Simulation summary

We ran HSE on FrGaO2 (I-42d, No. 122) ((001)-plane biaxial strain: -1.2%) and found that its calculated lowest direct bandgap is 4.572 eV.
When Hf3Te2 (I4/mmm) (+1.5% uniaxial strain along [100]) is calculated with r2SCAN+D3(BJ), the volume is 24.8 A^3/atom.
We ran r²SCAN on RbAgF2 (R-3m, No. 166) and found that its total (electronic + ionic) dielectric constant is 3.8.
When Co4ZrTaSi4 (Cmmm, No. 65) ((001)-plane biaxial strain: -0.8%) is calculated with GGA-PBEsol, the average DOS within approximately ±0.2 eV of the Fermi level is 0.464 states/eV per atom, the strain energy is 2.415 meV/atom and the mean in-plane stress σ∥ (positive = tensile) is -3.827 GPa.
When Sr4SeTe3 (Cmmm) is calculated with GGA-PBEsol (remark: doubtful), the electron effective mass m* is 0.34 m_e.
When Mg2AgAlTe4 (I-42m, No. 121) is calculated with r²SCAN, the lattice parameter a is 6.432 angstrom, the lattice parameter c is 12.48 angstrom, the density ρ is 4.464 g/cc and the mean nearest-neighbour distance is 2.695 angstrom.
We ran r²SCAN on YInS3 (Pnma, No. 62) and found that its total (electronic + ionic) dielectric constant is 23.8.
We ran HSE on ZrIn2Ga (I4/mmm, No. 139) and found that its volume is 20.6 A^3/atom.
When LaLiOSe (P4/nmm) is calculated with DD-RSH-CAM, the calculated lowest direct bandgap is 4.325 eV.
When IrMnTe4 (P2/m, No. 10) is calculated with N12, the average DOS within approximately ±0.2 eV of the Fermi level is 0.541 states/eV per atom, the spin polarization ratio near the Fermi energy is -9.80 % and the largest on-site spin moment is 3.005 μB.
When SrVP2O8 (C2/m) is calculated with PBEsol+DMFT, the long-time d-shell moment in the paramagnet (maximum over sites) is 1.013 μB and the largest instantaneous d-shell moment m_inst is 1.533 μB.
We ran r²SCAN on Bi6WO12 (R-3, No. 148) (strained +1.5% in shear between [1-100] and [11-20]) (remark: without LO-TO splitting) and found that its highest optical phonon frequency at Γ is 814 cm⁻¹.
We ran r2SCAN+D3(BJ) on IBr (Cmcm) and found that its volume is 37.5 A^3/atom.
When YRuIr (Imma, No. 74) (under biaxial strain of +3% in the (001) plane, other dimensions fixed) is calculated with PET-OMAD-S (machine-learned potential) (remark: without LO-TO splitting), the highest optical phonon frequency at Γ is 203 cm⁻¹.
When Mn2Al2Ge (P-3m1) is calculated with GGA-PBEsol, the volume is 14.4 A^3/atom.
When V3B4 (Immm, No. 71) is calculated with r²SCAN, the average DOS within approximately ±0.2 eV of the Fermi level is 0.383 states/eV per atom.
We ran HSE12s on TiNiAg (I4mm) and found that its calculated electronic band gap is 0.00 eV.
We ran N12 on In2TeSe (Ima2) and found that its calculated electronic band gap is 0.00 eV.
We ran PET-OMat-S (machine-learned potential) on TlAlPAs (Cc, No. 9) and found that its bulk modulus B is 57 GPa.
We ran LDA on AlNbO4 (F-43m, No. 216) and found that its bulk modulus B is 97 GPa.
We ran LDA on In2Al3As2Sb3 (R3m, No. 160) and found that its formation energy from the elements is -0.21 eV atom⁻¹.
When K2Tl3InBr6 (C2) (+1.5% biaxial strain in the (001) plane, other dimensions held) is calculated with GGA-PBEsol, the lowest optical-branch frequency at the BZ center (negative for an imaginary mode) is 25.90 cm⁻¹, the ⟨ε∞⟩ is 4.298 and the direction-averaged n(0) is 2.073.
We ran GGA-PBEsol on TaNbRu (I4mm, No. 107) and found that its bulk modulus B is 243 GPa.
We ran LDA on Cs2KInBr4 (P2/m, No. 10) (under 4.5 GPa pressure) and found that its calculated lowest direct bandgap is 2.737 eV.
When Cd2HgZnSe4 (R3m) is calculated with r2SCANh, the calculated lowest direct bandgap is 1.017 eV.
We ran HSE on BaLa2ZnS5 (I4/mcm, No. 140) and found that its calculated electronic band gap is 2.33 eV.
We ran rev-vdW-DF2 on ZrCuGa (P-6m2) and found that its volume is 16.5 A^3/atom.
We ran r2SCAN+rVV10 on TaNi2Si3 (P-4m2, No. 115) and found that its formation energy from the elements is -0.33 eV atom⁻¹.
We ran r2SCAN+rVV10 on BiSbSeTe2 (R-3m, No. 166) and found that its lattice parameter a is 4.253 angstrom, its lattice parameter c is 61.22 angstrom, its density ρ is 6.909 g/cc and its mean nearest-neighbour distance is 3.014 angstrom.
We ran PET-OMAD-S (machine-learned potential) on Hf2PdTe6 (R-3) and found that its Voigt–Reuss–Hill shear modulus is 11.65 GPa, its polycrystalline Young's modulus (Hill) is 30.58 GPa, its highest Γ-point phonon frequency of the simulation cell is 181.4 cm⁻¹, its Poisson's ratio (Hill) is 0.312, its longitudinal wave speed cL in a polycrystal is 2.292 km/s and its polycrystalline shear wave velocity is 1.197 km/s.
When MgVBr4 (P2/m) is calculated with HSE06+D3(BJ), the calculated electronic band gap is 3.91 eV.
When HfSe (P-6m2, No. 187) is calculated with HSE, the calculated electronic band gap is 0.00 eV.